Simulation summary

monoclinic Sr₃Ti₂MoO₉ [C2/m, #12] by r²SCAN+U -> elastic constant C11 299 GPa, elastic constant C12 107 GPa, elastic constant C13 138 GPa, elastic constant C22 339 GPa, elastic constant C23 113 GPa, elastic constant C33 306 GPa
monoclinic NiAgZn₄ [C2/m, #12] by r²SCAN -> elastic constant C11 161 GPa, elastic constant C12 99.3 GPa, elastic constant C13 83.3 GPa, elastic constant C22 146 GPa, elastic constant C23 112 GPa, elastic constant C33 152 GPa
cubic BaScO₃ [Pm3̄m, #221] by r²SCAN -> elastic constant C11 236 GPa, elastic constant C12 73.0 GPa, elastic constant C44 35.8 GPa
orthorhombic YbPtAl [Pnma, #62] by r²SCAN -> elastic constant C11 145 GPa, elastic constant C12 88.5 GPa, elastic constant C13 70.9 GPa, elastic constant C22 149 GPa, elastic constant C23 97.2 GPa, elastic constant C33 149 GPa
alpha-Ca₂P₂O₇ by r²SCAN (remark: elastically unstable) -> elastic constant C46 -10.2 GPa
TiVO4 [P21/c] by r²SCAN+U -> elastic constant C46 -50.2 GPa
BaSrCaMg [P4mm] by r²SCAN -> elastic constant C11 24.1 GPa, elastic constant C12 8.1 GPa, elastic constant C13 13.9 GPa, elastic constant C33 16.1 GPa, elastic constant C44 14.4 GPa, elastic constant C66 13.1 GPa
orthorhombic Sr₅CaZn₆ [Cmmm, #65] by r²SCAN -> elastic constant C44 21.6 GPa, elastic constant C55 21.8 GPa, elastic constant C66 14.8 GPa
triclinic AuSbS₂ [P1̄, #2] by r²SCAN+rVV10 -> elastic constant C45 1.9 GPa, elastic constant C46 10.7 GPa, elastic constant C56 6.8 GPa
tetragonal ScZr₉Al₂ [P4/mmm, #123] by r²SCAN -> elastic constant C11 135 GPa, elastic constant C12 74.0 GPa, elastic constant C13 71.8 GPa, elastic constant C33 137 GPa, elastic constant C44 62.0 GPa, elastic constant C66 62.3 GPa
tetragonal LaIrP [I4₁md, #109] by r²SCAN -> elastic constant C11 183 GPa, elastic constant C12 103 GPa, elastic constant C13 113 GPa, elastic constant C33 231 GPa, elastic constant C44 43.3 GPa, elastic constant C66 53.5 GPa
triclinic C₁₀H₈ClMnN₃O₂ [P1̄, #2] by r²SCAN+rVV10 -> elastic constant C24 0.9 GPa, elastic constant C25 -0.1 GPa, elastic constant C26 4.0 GPa, elastic constant C34 1.0 GPa, elastic constant C35 -3.8 GPa, elastic constant C36 1.8 GPa
BaCuIrO5 [P-1] by r²SCAN -> elastic constant C45 5.4 GPa, elastic constant C46 2.5 GPa, elastic constant C56 8.1 GPa
tetragonal Ca₂VO₄ [I4̄2d, #122] by r²SCAN+U -> elastic constant C11 110 GPa, elastic constant C12 62.9 GPa, elastic constant C13 57.6 GPa, elastic constant C33 137 GPa, elastic constant C44 39.5 GPa, elastic constant C66 25.7 GPa
hexagonal Zr₅CuBi₃ [P6₃/mcm, #193] by r²SCAN -> elastic constant C11 204 GPa, elastic constant C12 74.9 GPa, elastic constant C13 55.8 GPa, elastic constant C33 222 GPa, elastic constant C44 52.6 GPa
triclinic NaBi₃V₂O₁₀ [P1, #1] by r²SCAN -> elastic constant C44 29.0 GPa, elastic constant C55 27.1 GPa, elastic constant C66 30.9 GPa, elastic constant C14 -1.5 GPa, elastic constant C15 -4.5 GPa, elastic constant C16 -0.9 GPa